Calculated properties

r2SCAN predicts that ordered In0.5Al0.5F3 [R-3] has a rms displacement along one axis at 0 K (In) of 0.035 Å, a rms displacement along one axis at 0 K (Al) of 0.044 Å and a rms displacement along one axis at 0 K (F) of 0.062 Å.
r2SCAN+rVV10 gives La3CuGeSe7 [P6_3] a rms displacement along one axis at 0 K (La) of 0.037 Å, a rms displacement along one axis at 0 K (Cu) of 0.052 Å, a rms displacement along one axis at 0 K (Ge) of 0.041 Å and a rms displacement along one axis at 0 K (Se) of 0.043 Å.
r2SCAN predicts that NdZn5 [P6/mmm] has a rms displacement along one axis at 0 K (Nd) of 0.037 Å and a rms displacement along one axis at 0 K (Zn) of 0.047 Å.
r2SCAN predicts that La6O8Se [R-3] has a rms displacement along one axis at 0 K (La) of 0.035 Å, a rms displacement along one axis at 0 K (O) of 0.064 Å and a rms displacement along one axis at 0 K (Se) of 0.038 Å.